First-principles data

| Crystal | Symmetry | Case | Theory | Atomic volume [Å³ per atom] |
|---|---|---|---|---|
| Hf8Nb24C31O | Pm-3m | no spin | r2SCAN meta-GGA | 12 |